Computed values

formula	case	functional	remark	bulk in-plane stress parallel to the 5.11 Å cell axis at the film's strain (negative if compressive) [GPa]	in-plane stress perpendicular to the 5.11 Å cell edge in the bulk crystal at the same strain (tensile positive) [GPa]	magnitude of the in-plane shear stress along the 5.11 Å cell edge in the bulk crystal at the same strain [GPa]	surface stress along the 5.11 Å cell edge (tensile positive) [N/m]	transverse surface stress (90° to the 5.11 Å cell axis, tensile > 0) [N/m]	magnitude of the shear component of the surface stress along the 5.11 Å axis [N/m]
unsupported 8-cation-layer (110) slab cleaved from ferroelectric o-HfO₂ (Pca21)	polar c axis, +1.5% in-plane biaxial strain, unpassivated	r2SCAN+rVV10	not checked against measurements	6.77	6.60	0.03	-2.63	0.77	0.01